{"formula": "monoclinic VPtTe4", "sg": "P2/m, No. 10", "xc": "PBE+D3(BJ)", "mean distance between the tellurium site and the 3 closest atoms [angstrom]": 2.705}
{"formula": "monoclinic TaPtTe4", "sg": "P2/m, No. 10", "xc": "PBE+D3(BJ)", "mean distance between the tellurium site and the 3 closest atoms [angstrom]": 2.754}